First-principles data

Task: estimate the r²SCAN result for FePd4 (I4/m).
Answer: bulk modulus B 184 GPa

Q: What does HSE06 give for X2-Sc₂SiO₅ (temperature: 300)?
A: The lattice thermal conductivity (LTC) along the highest-LTC direction, HSE06-BTE, 300 K is 3.49 W/(m K), the directionally averaged lattice thermal conductivity κL of the isotopically pure crystal at 300 K from the HSE06 phonon BTE is 3.09 W/(m K), the four-phonon scattering fraction for heat-carrying phonons at 300 K (BTE, HSE06) is 12.8 %, the mean free path above which phonons carry half of the heat at 300 K (Boltzmann transport, HSE06) is 17.0 nm, the aa component of the lattice thermal conductivity tensor at 300 K (phonon Boltzmann equation, DFT-HSE06) is 3.49 W/(m K) and the κ_lat along the b axis at 300 K from the phonon Boltzmann equation in HSE06 is 2.85 W/(m K).
In experiments on it, the thermal conductivity is 7.5 W/(m K) (monoclinic C2/c, single crystal, 303 K, undoped).

Q: What does r2SCAN, at 300 K with vibrations give for MoTa₅ (P4/mmm)?
A: The equilibrium volume at 300 K (r2SCAN + phonons) is 17.69 Å³/atom.

Task: estimate the PBEsol, on the structure from HSEsol result for sulvanite Cu3NbSe4 (P-43m).
Answer: ε∞ (PBEsol) 7.47

Q: What does HSE06 give for ilmenite SnMgO₃ (remark: or more)?
A: The HSE06 minimum direct CB1–CB2 splitting near the CBM is 3 eV.

Task: estimate the r2SCAN, quasi-harmonic to first order result for SnHfO₄ (Cmmm).
Answer: r2SCAN-calculated average linear thermal expansivity at T = 300 K 3.2 ppm/K, r2SCAN average linear TEC in the range 300–1000 K 4.4 ppm/K, average Grüneisen parameter at 300 K (r2SCAN) 0.80, r2SCAN thermal pressure coefficient at 300 K 2.02 MPa/K, r2SCAN a-axis CTE at 300 K 2.1 ppm/K and linear thermal expansion coefficient along the b axis at 300 K (r2SCAN) 2.7 ppm/K

Q: What does r²SCAN give for the (011̄2) facet of V₂Sc₄O₉ (P3̄c1)?
A: The E_vac − E_VBM is 3.46 eV.

Q: What does r²SCAN give for MnHoGe (Pnma)?
A: The elastic shear modulus is 53 GPa and the Young's modulus of elasticity is 132 GPa.

Q: What does r²SCAN give for CdInPSe (R3m)?
A: The magnetization M is 0.00 μB/atom.

Task: estimate the rev-vdW-DF2 result for Sb₄PSe₇ (P3̄m1).
Answer: ΔHf -0.14 eV per atom

Q: What does a learned potential, harmonic, on a structure that the potential relaxed and DFT didn't give for ordered Ba₀.₅Sr₀.₅ZrO₃ (I4mm)?
A: The lowest zone-center optical phonon frequency (MLIP, imaginary shown as negative) is -139 cm-1, the highest Γ-point phonon frequency without LO-TO splitting (machine-learning potential) is 848 cm-1, the lowest cell-doubling zone-boundary phonon frequency (MLIP, imaginary modes shown as negative) is -123 cm-1, the MLIP minimum phonon frequency ω_min (negative if imaginary, otherwise 0) is -139 cm-1 and the upper limit of the phonon spectrum predicted by an ML potential is 848 cm-1.

Q: What does r2SCAN+D4 give for GeTe₂ (P3̄m1)?
A: The ΔHf is 0.06 eV per atom.

Task: estimate the r²SCAN result for Nb₂Te₄O₁₃ (P1̄).
Answer: elastic shear modulus 36 GPa and Young's modulus of elasticity 84 GPa

Q: What does PBEsol, with the gap widened to HSE06's give for Al₂CaP₂ (P6₃/mmc)?
A: The ε∞ (scissor-corrected to the HSE06 gap) is 9.3 and the ε_static (Eg widened to the HSE06 value) is 14.6.

Q: What does HSE06 give for RhSbTe (P2₁3)?
A: The theoretical smallest valence-to-conduction band separation at the same k-point is 1.00 eV.

Q: What does HSE06 give for rhombohedral BiAlO3 (R3c)?
A: The theoretical E_gap is 4.14 eV.

Task: estimate the r2SCAN with the gap of G₀W₀@r2SCAN, with independent particles result for Al₂GaP₃ (Cc) (gap: G0W0, wavelength: 532, height: 106).
Answer: maximum refractive index over all polarization directions at a wavelength of 532 nm 2.94

Q: What does Boltzmann equation in r2SCAN, with Be's mass set to 40 give for Be₂MgSe₃ (Cmc2₁) (temperature: 300, grain: 20, mass of: Be, mass: 40.0)?
A: The κl,avg (300 K, BTE, r2SCAN, mass of one element modified) is 15.65 W/(m K), the phonon thermal conductivity κph in the highest-κ direction at 300 K, from the Boltzmann equation with r2SCAN and a modified mass for one element is 16.38 W/(m K), the r2SCAN BTE phonon thermal conductivity κph in the direction of poorest heat conduction at 300 K, with one element assigned a different mass is 14.28 W/(m K), the ratio of maximum to minimum directional lattice thermal conductivity at 300 K from the Boltzmann transport equation with r2SCAN and an altered atomic mass for one element is 1.15, the κ_lat (avg., isotopically pure, 300 K, r2SCAN-BTE, mass of one element modified) is 16.52 W/(m K) and the mean relative phonon linewidth at 300 K (BTE, r2SCAN, one element's mass changed) is 0.57 %.

Q: What does r2SCAN+U give for CoCu₂B₂O₆ (P2₁/c) (remark: without scattering by spins)?
A: The r2SCAN+U Boltzmann-transport lattice thermal conductivity κl along the highest-κ direction at 300 K is 5.40 W/(m K) and the average κL at 300 K without isotope scattering (r2SCAN+U, phonon BTE) is 4.06 W/(m K).

Q: What does HSE06 give for ZrCu₂Se₂S (C2/m)?
A: The theoretical E_gap is 1.19 eV.

Task: estimate the r²SCAN result for LaZnAl (P63mc).
Answer: magnetization M 0.00 μB/atom

Task: estimate the r²SCAN result for ZrSn2O6 (P-31m).
Answer: magnetization M 0.00 μB/atom

Q: What does r²SCAN give for ZnCu₂GeTeSe₃ (Cm)?
A: The phonon mean-free-path at a normalised accumulated thermal conductivity of 0.5 at 300 K (Peierls–Boltzmann equation, r²SCAN) is 128.8 nm and the Γ_4ph/Γ_total of heat-carrying phonons (r2SCAN, 300 K) is 12.6 %.

Q: What does PBEsol give for SnGaNi (F4̄3m)?
A: The bulk modulus B is 105 GPa.